Compound & Symmetry & Method & Remark & Result \\
\hline
HgPtTi & P4/nmm & r2SCAN meta-GGA & without LO-TO splitting & top zone-centre optical mode 257 cm^-1 \\
ZnMgSe2 & P3m1 & GGA-PBEsol & - & mean atomic volume 24.3 Å3/atom \\
NaIrS2 & R-3m & GGA-PBEsol & doubtful & total (electronic + ionic) dielectric constant 13.4 \\
In2SbTe & P4/mmm & GGA-PBEsol & - & heat of formation -0.16 eV/atom \\
Al3Ga4P3Sb4 & R3m & GGA-PBEsol & - & Hill-averaged shear modulus GH 33.70 GPa; VRH-averaged elastic modulus E 85.55 GPa; second-order elastic constant C11 108.9 GPa; second-order elastic constant C12 40.83 GPa; second-order elastic constant C13 32.28 GPa; second-order elastic constant C33 127.8 GPa \\
TiHf2Si6 & C222 & rMS-RPBEl & - & N(E) within ~0.2 eV of EF 0.381 states/eV per atom \\
Sr2FeO2F2 & I4/mmm & TM & - & N(E) within ~0.2 eV of EF 0.192 states/eV per atom; degree of spin polarisation around EF -66.60 %; maximum local spin moment 3.213 Bohr magnetons \\
IrCo3Ba2As4 & C222 & r2SCAN meta-GGA & doubtful: the cell and its end members may not have kept one structure & mixing enthalpy with respect to I4/mmm BaIr2As2 and I4/mmm BaCo2As2 -18.66 meV atom⁻¹ \\
HgPdTl2F6 & C2/m & r²SCAN+SOC & - & mean atomic volume 17.5 Å3/atom \\
KN3 & R-3m & HSE06 hybrid DFT & - & computed minimum direct band gap 5.657 eV \\
BiBaRb & P63/mmc & r2SCAN meta-GGA & - & min. optical phonon freq. at Γ (imag. as negative) 50.51 cm^-1 \\
Sc2YMgO & P4/mmm & HSE06 hybrid DFT & doubtful: it includes the strain energy of another functional's geometry & heat of formation -1.24 eV/atom \\